{"formula": "InHfSc2(110) surface", "sg": "#123", "case": "4.6 Å thick layer", "xc": "DFT-LDA", "density of states within about 0.2 eV of the Fermi level [states/eV per atom]": 1.050}